{"compound": "MgMo2O4", "space_group": "Fd-3m", "system": "element: O, face: (1 1 1), u: Mo 0", "method": "r2SCAN+U with 0 eV on Mo", "surface V_O formation energy [eV]": 4.86}